Simulation summary

a free-standing HfO$_{2}$ slab (parent phase: antipolar orthorhombic Pbca, orientation: (201), cation layers: 8) (Miller indices referred to a 10.0 × 5.2 × 5.0 Å cell, clean surface) was studied in one-shot HSE06 on r2SCAN+rVV10 orbitals and geometries (remark: not checked against measurements; the k-mesh can miss a band edge), where its ionisation energy (mean of both faces) equals 6.83 eV, its electron affinity (mean of both faces) equals 1.56 eV and its calculated band gap (counting any surface states) equals 5.27 eV. Within r2SCAN+rVV10, a free-standing ZrO$_{2}$ slab (parent phase: antipolar orthorhombic Pbca, orientation: (210), cation layers: 5) (Miller indices referred to a 10.1 × 5.3 × 5.1 Å cell, clean surface) (remark: not checked against measurements; the k-mesh can miss a band edge) is found to have an ionisation energy (face with the higher vacuum level) of 5.54 eV, an ionisation energy (face with the lower vacuum level) of 5.43 eV, an electron affinity (face with the higher vacuum level) of 1.97 eV, an electron affinity (face with the lower vacuum level) of 1.87 eV and a calculated band gap (counting any surface states) of 3.56 eV. a free-standing (001) slab of monoclinic (P21/c) Hf$_{0.5}$Zr$_{0.5}$O$_{2}$ with 6 cation layers (alternating Hf and Zr planes, 1 O per surface per 27 Å² cell replaced by 2 Cl each) was studied in HSE06 on r2SCAN+rVV10 geometries (remark: not checked against measurements; the k-mesh can miss a band edge), where its ionisation energy (face with the higher vacuum level) equals 9.03 eV, its ionisation energy (face with the lower vacuum level) equals 8.59 eV, its electron affinity (face with the higher vacuum level) equals 4.19 eV, its electron affinity (face with the lower vacuum level) equals 3.76 eV and its calculated band gap (counting any surface states) equals 4.84 eV. Within one-shot HSE06 on r2SCAN+rVV10 orbitals and geometries, a substrate-free film of 5 cation layers cut parallel to (001) from crystalline TiO$_{2}$ of the α-PbO$_{2}$ structure type (Pbcn) (Miller indices referred to a 4.5 × 5.5 × 4.9 Å cell, clean surface) (remark: this method missed its lab check; the k-mesh can miss a band edge) is found to have an ionisation energy (from the bulk band edge, mean of both faces) of 7.99 eV.